First-principles data

DD-r²SCANH with spin-orbit coupling run on orthorhombic As₂SO₆ (P2₁2₁2) finished: offset of the lowest direct gap above the band gap computed with DD-r²SCANH = 0.26 eV
DD-r²SCANH with spin-orbit coupling run on tetragonal Ga₂SiS (I4̄2d) finished: offset of the lowest direct gap above the band gap computed with DD-r²SCANH = 0.21 eV
DD-r²SCANH with spin-orbit coupling run on Cu3PSe2S2 (Pmn21) finished: offset of the lowest direct gap above the band gap computed with DD-r²SCANH = 0.00 eV
DD-r²SCANH with spin-orbit coupling run on trigonal LaCuTe₂ (P3m1) finished: offset of the lowest direct gap above the band gap computed with DD-r²SCANH = 0.57 eV
DD-r²SCANH with spin-orbit coupling run on tetragonal ordered MgSn₀.₅Si₀.₅P₂ (I4̄) finished: offset of the lowest direct gap above the band gap computed with DD-r²SCANH = 0.00 eV
DD-r²SCANH with spin-orbit coupling run on carlfriesite (CaTe₃O₈) finished: offset of the lowest direct gap above the band gap computed with DD-r²SCANH = 0.09 eV
DD-r²SCANH with spin-orbit coupling run on tetragonal RbLiZnS₂ (I4̄m2) finished: offset of the lowest direct gap above the band gap computed with DD-r²SCANH = 0.00 eV
DD-r²SCANH with spin-orbit coupling run on Cd3ZnS4 (I-42m) finished: offset of the lowest direct gap above the band gap computed with DD-r²SCANH = 0.00 eV
DD-r²SCANH with spin-orbit coupling run on pyrite-type CdSe₂ (Pa3̄) finished: offset of the lowest direct gap above the band gap computed with DD-r²SCANH = 0.23 eV
DD-r²SCANH with spin-orbit coupling run on tetragonal ordered Mg₀.₅Zn₀.₅O (I4̄2d) finished: offset of the lowest direct gap above the band gap computed with DD-r²SCANH = 0.00 eV
DD-r²SCANH with spin-orbit coupling run on wurtz-kesterite Cu₂ZnSiS₄ finished: offset of the lowest direct gap above the band gap computed with DD-r²SCANH = 0.00 eV
DD-r²SCANH with spin-orbit coupling run on skutterudite Ge₃Ir₂Se₃ finished: offset of the lowest direct gap above the band gap computed with DD-r²SCANH = 0.00 eV
DD-r²SCANH with spin-orbit coupling run on tetragonal CuInSiS₄ (I4̄) finished: offset of the lowest direct gap above the band gap computed with DD-r²SCANH = 0.05 eV
DD-r²SCANH with spin-orbit coupling run on BaCdAsF (P4/nmm) finished: offset of the lowest direct gap above the band gap computed with DD-r²SCANH = 0.00 eV
DD-r²SCANH with spin-orbit coupling run on hexacelsian (BaAl₂Si₂O₈) (P3̄) finished: offset of the lowest direct gap above the band gap computed with DD-r²SCANH = 0.19 eV
DD-r²SCANH with spin-orbit coupling run on tetragonal KLiCdTe₂ (I4̄m2) finished: offset of the lowest direct gap above the band gap computed with DD-r²SCANH = 0.00 eV
DD-r²SCANH with spin-orbit coupling run on SrCa3O4 (R-3m) finished: offset of the lowest direct gap above the band gap computed with DD-r²SCANH = 0.34 eV
DD-r²SCANH with spin-orbit coupling run on Rb3Ta(O2)4 (I-42m) finished: offset of the lowest direct gap above the band gap computed with DD-r²SCANH = 0.16 eV
DD-r²SCANH with spin-orbit coupling run on tetragonal TlInTe₂ (I4/mcm) finished: offset of the lowest direct gap above the band gap computed with DD-r²SCANH = 0.09 eV
DD-r²SCANH with spin-orbit coupling run on triclinic Nb₂O₂(Se₂O₅)(SeO₃)₂ (P1) finished: offset of the lowest direct gap above the band gap computed with DD-r²SCANH = 0.02 eV
DD-r²SCANH with spin-orbit coupling run on K2Hg3Ge2Se8 (Aea2) finished: offset of the lowest direct gap above the band gap computed with DD-r²SCANH = 0.53 eV
DD-r²SCANH with spin-orbit coupling run on BaZn2BeO4 (I-42m) finished: offset of the lowest direct gap above the band gap computed with DD-r²SCANH = 0.02 eV
DD-r²SCANH with spin-orbit coupling run on tetragonal Cd₃BeS₄ (I4̄2m) finished: offset of the lowest direct gap above the band gap computed with DD-r²SCANH = 0.00 eV
DD-r²SCANH with spin-orbit coupling run on orthorhombic AgInS₂ finished: offset of the lowest direct gap above the band gap computed with DD-r²SCANH = 0.00 eV
DD-r²SCANH with spin-orbit coupling run on CuInSnSe4 (I-4) finished: offset of the lowest direct gap above the band gap computed with DD-r²SCANH = 0.00 eV
DD-r²SCANH with spin-orbit coupling run on triclinic ordered CaZr₀.₅Ti₀.₅GeO₅ (P1̄) finished: offset of the lowest direct gap above the band gap computed with DD-r²SCANH = 0.13 eV
DD-r²SCANH with spin-orbit coupling run on ZnAlSbTe (R3m) finished: offset of the lowest direct gap above the band gap computed with DD-r²SCANH = 0.00 eV
DD-r²SCANH with spin-orbit coupling run on zinc-blende Ge₀.₅Si₀.₅ (F4̄3m) finished: offset of the lowest direct gap above the band gap computed with DD-r²SCANH = 1.53 eV
DD-r²SCANH with spin-orbit coupling run on cubic Mg₂OsH₆ (Fm3̄m) finished: offset of the lowest direct gap above the band gap computed with DD-r²SCANH = 0.01 eV
DD-r²SCANH with spin-orbit coupling run on monoclinic ZrS₃ (P2₁/m) finished: offset of the lowest direct gap above the band gap computed with DD-r²SCANH = 0.09 eV
DD-r²SCANH with spin-orbit coupling run on monoclinic CaGeTe₂ (Pm) finished: offset of the lowest direct gap above the band gap computed with DD-r²SCANH = 0.07 eV
DD-r²SCANH with spin-orbit coupling run on Al4GeO7 (Pmn21) finished: offset of the lowest direct gap above the band gap computed with DD-r²SCANH = 0.30 eV